Compound	Case	Functional	Remark	Result
gas-phase reaction B(OEt)3 + NH3 → B(NH2)(OEt)2 + EtOH	-	r2SCAN-D4//PBE0-D3(BJ)	not checked against measurements; the barrier from the reactants' complex may be much higher	one-step activation enthalpy at 298 K relative to the separated reactants 93.0 kJ mol⁻¹
exchange reaction BBr3(g) + Al(CH3)3(g) → BBr2CH3(g) + Al(CH3)2Br(g)	-	CCSD(T)//ωB97X-D3(BJ)	not checked against measurements; its basis overbinds saddles with such heavy atoms, so the barrier is probably too low	ΔH‡(298 K) relative to separated reactants on the singlet surface 2.1 kJ mol⁻¹
the gas-phase reaction MoCl6 + NH3 → MoCl5(NH2) + HCl	-	PBE0-D3(BJ)	not checked against measurements; the barrier from the reactants' complex may be much higher	one-step activation enthalpy at 298 K relative to the separated reactants 47.6 kJ mol⁻¹; ΔS_act at 298 K, 1 bar (one step, reactants at infinite separation) -126 J/(mol K)
the gas-phase reaction InH2(NHMe) → InH3 + HN=CH2	-	r2SCAN-D4//PBE0-D3(BJ)	not checked against measurements; the saddle lies below the separated products	single-step barrier height in enthalpy at 298 K 127.2 kJ mol⁻¹
gas-phase reaction ZrCp(OiPr)3 → ZrCp(OH)(OiPr)2 + propene	-	r2SCAN-D4//PBE0-D3(BJ)	not checked against measurements	single-step barrier height in enthalpy at 298 K 241.6 kJ mol⁻¹
the gas-phase reaction La(nPr)3 → LaH(nPr)2 + propene	-	PBE0-D3(BJ)	not checked against measurements; the saddle lies below the separated products	single-step barrier height in enthalpy at 298 K 79.6 kJ mol⁻¹; ΔS‡ (298 K, 1 bar), one step 5 J/(mol K)
gas-phase reaction HN(CH3)2 + Si(NH2)4 → NH3 + Si(NH2)3(N(CH3)2)	second reactant: a molecular model of an amino group; surface modeled: silicon nitride	r2SCAN-D4//ωB97X-D3(BJ)	not checked against measurements; part of the path wasn't followed, so the barrier may be higher	ΔH‡(298 K) relative to separated reactants on the singlet surface 90.1 kJ mol⁻¹
the gas-phase reaction Rh(C5Me5)(chd) + NH3 → Rh(NH2)(chd) + C5Me5H	chd: 1,3-cyclohexadiene	ωB97M-V//PBE0-D3(BJ)	not checked against measurements; the saddle lies below the separated products; the barrier from the reactants' complex may be much higher	one-step activation enthalpy at 298 K relative to the separated reactants 190.0 kJ mol⁻¹; single-step Gibbs energy of the transition state relative to separated reactants at 298 K and 1 bar 238 kJ mol⁻¹; single-step Gibbs energy of the transition state relative to separated reactants at 500 K and 1 bar 271 kJ mol⁻¹; single-step Gibbs energy of the transition state relative to separated reactants at 700 K and 1 bar 304 kJ mol⁻¹
the gas-phase reaction SnBr4 + H2S → SnBr3(SH) + HBr	-	PBE0-D3(BJ)	not checked against measurements; the barrier from the reactants' complex may be much higher	one-step activation enthalpy at 298 K relative to the separated reactants 65.1 kJ mol⁻¹; ΔS_act at 298 K, 1 bar (one step, reactants at infinite separation) -136 J/(mol K)
gas-phase reaction P(OEt)3 → PH(OEt)2 + MeCHO	-	PBE0-D3(BJ)	not checked against measurements	single-step barrier height in enthalpy at 298 K 245.4 kJ mol⁻¹; ΔS‡ (298 K, 1 bar), one step -16 J/(mol K)
gas-phase reaction Ga(OEt)3 + H2S → Ga(OEt)2(SH) + EtOH	-	r2SCAN-D4//PBE0-D3(BJ)	not checked against measurements; the saddle lies below the separated products; the reactants first form a complex; the barrier from the reactants' complex may be much higher	one-step activation enthalpy at 298 K relative to the separated reactants -36.1 kJ mol⁻¹
gas-phase reaction BH2(NEtMe) → BH + HNEtMe	-	CCSD(T)//PBE0-D3(BJ)	not checked against measurements; the saddle lies below the separated products	single-step barrier height in enthalpy at 298 K 434.4 kJ mol⁻¹
insertion reaction SiH(CH3)3 + SiH2 → CH3Si(CH3)2SiH3 in the gas phase	-	PW6B95-D3(BJ)//ωB97X-D3(BJ)	the same calculation in ωB97M-V missed its lab check on activation energies; a lower saddle may exist	ΔH‡(298 K) relative to separated reactants on the singlet surface -76.0 kJ mol⁻¹
the gas-phase protolysis SiH2I2 + CH3OH → SiH2IOCH3 + HI	-	ωB97M-V//ωB97X-D3(BJ)	this method missed its lab check on activation energies; a lower saddle may exist	ΔH‡(298 K) relative to separated reactants on the singlet surface 44.6 kJ mol⁻¹
the gas-phase reaction Pt(MeCp)(CH3)3 → Pt(MeCp)(CH3) + C2H6	-	PBE0-D3(BJ)	the same calculation in ωB97M-V missed its lab check on main-group barriers	activation enthalpy of an individual reaction step at 298 K 189.2 kJ mol⁻¹; entropy of activation at 298 K and 1 bar for a single step -7 J/(mol K)
gas-phase reaction Ru(tmm)(CO)2 + Si(OOH)(OSiH3)3 → RuH(OOSi(OSiH3)3)(tmm)(CO)2	second reactant: a molecular model of a hydroperoxide; surface modeled: silica; tmm: trimethylenemethane	r2SCAN-D4//ωB97X-D3(BJ)	not checked against measurements	ΔH‡(298 K) relative to separated reactants on the singlet surface 24.1 kJ mol⁻¹